Computed values

Q: What does SevenNet-0 (machine-learned potential) give for magnesium titanate [I4/m]?
A: The shear modulus (VRH average) is 29.97 GPa, the E_Hill is 73.87 GPa, the elastic modulus C11 is 75.20 GPa, the elastic modulus C12 is 1.88 GPa, the elastic modulus C13 is 40.21 GPa and the elastic modulus C33 is 165.9 GPa.

Q: What does r²SCAN give for K2GeI6 [I4/m] (remark: doubtful: the cell is unstable against strain in DFT)?
A: The shear modulus (VRH average) is 4.19 GPa, the E_Hill is 11.35 GPa, the elastic modulus C11 is 16.95 GPa, the elastic modulus C12 is 10.30 GPa, the elastic modulus C13 is 10.52 GPa and the elastic modulus C33 is 20.67 GPa.

Task: estimate the PET-OMAD-S (machine-learned potential) result for Cd3Be2S3Te2 [I-4m2].
Answer: shear modulus (VRH average) 23.48 GPa, E_Hill 62.30 GPa, elastic modulus C11 92.83 GPa, elastic modulus C12 32.46 GPa, elastic modulus C13 50.63 GPa and elastic modulus C33 88.48 GPa

Task: estimate the MACE-MPA-0 (machine-learned potential) result for ZrBi2Sb [Cmc21].
Answer: shear modulus (VRH average) 27.75 GPa, E_Hill 73.61 GPa, Poisson's ratio (Voigt–Reuss–Hill average) 0.326, longitudinal wave velocity of the polycrystalline aggregate 3.327 km s⁻¹, transverse elastic wave velocity in the polycrystal 1.689 km s⁻¹ and θD^el 188.0 K

Q: What does MACE-MPA-0 (machine-learned potential) give for Nb5Pd2 [I4/mmm]?
A: The shear modulus (VRH average) is 51.16 GPa, the E_Hill is 140.5 GPa, the elastic modulus C11 is 260.7 GPa, the elastic modulus C12 is 164.9 GPa, the elastic modulus C13 is 135.2 GPa and the elastic modulus C33 is 272.6 GPa.

Q: What does SevenNet-l3i5 (machine-learned potential) give for NaBe4P3 [R-3m]?
A: The shear modulus (VRH average) is 42.64 GPa, the E_Hill is 109.9 GPa, the elastic modulus C11 is 177.4 GPa, the elastic modulus C12 is 68.85 GPa, the elastic modulus C13 is 40.02 GPa and the elastic modulus C33 is 140.1 GPa.

Q: What does MACE-MPA-0 (machine-learned potential) give for HfWCSi [R3m]?
A: The shear modulus (VRH average) is 62.01 GPa, the E_Hill is 162.0 GPa, the elastic modulus C11 is 276.7 GPa, the elastic modulus C12 is 104.6 GPa, the elastic modulus C13 is 88.63 GPa and the elastic modulus C33 is 175.4 GPa.

Q: What does PET-OMat-S (machine-learned potential) give for CoCu2In3 [P-3m1]?
A: The shear modulus (VRH average) is 20.78 GPa, the E_Hill is 57.95 GPa, the elastic modulus C11 is 130.9 GPa, the elastic modulus C12 is 80.96 GPa, the elastic modulus C13 is 68.06 GPa and the elastic modulus C33 is 127.5 GPa.

Task: estimate the SevenNet-l3i5 (machine-learned potential) result for Ta4NbC5 [I4/m].
Answer: shear modulus (VRH average) 159.2 GPa, E_Hill 409.7 GPa, elastic modulus C11 610.5 GPa, elastic modulus C12 200.5 GPa, elastic modulus C13 151.5 GPa and elastic modulus C33 658.8 GPa

Task: estimate the MACE-MPA-0 (machine-learned potential) result for Mg2ZrRh4Ge [P4/mmm].
Answer: shear modulus (VRH average) 63.56 GPa, E_Hill 168.7 GPa, elastic modulus C11 245.3 GPa, elastic modulus C12 92.54 GPa, elastic modulus C13 141.4 GPa and elastic modulus C33 227.6 GPa

Task: estimate the SevenNet-0 (machine-learned potential) result for ZnY2GeN4 [I-42m].
Answer: shear modulus (VRH average) 32.34 GPa, E_Hill 88.49 GPa, elastic modulus C11 159.2 GPa, elastic modulus C12 96.56 GPa, elastic modulus C13 97.10 GPa and elastic modulus C33 120.1 GPa

Task: estimate the rVV10 result for C2H6Cl2SO [P21].
Answer: shear modulus (VRH average) 5.38 GPa, E_Hill 13.97 GPa and Poisson's ratio (Voigt–Reuss–Hill average) 0.299